1. trigonal Sc-Pd-In compound ScPd₂In₂ in P3̄m1: HSE lowest zone-centre optic mode frequency (negative when imaginary) 98.42 cm-1
2. orthorhombic ordered Sn₀.₁₂₅Ge₀.₁₂₅Si₀.₇₅ in Pmm2, at 3 GPa: PET-OMAD-S (machine-learned potential) lowest zone-centre optic mode frequency (negative when imaginary) 57.36 cm-1
3. rhombohedral ScInO₃ (scandium indium oxide) in R3̄: optB86b-vdW calculated lowest direct band-gap energy E_dir 3.493 eV
4. monoclinic BeZnTe₂ (beryllium zinc telluride) in Cm: mBEEF (remark: doubtful: it includes the strain energy of another functional's geometry) formation energy from the elements -0.49 eV atom⁻¹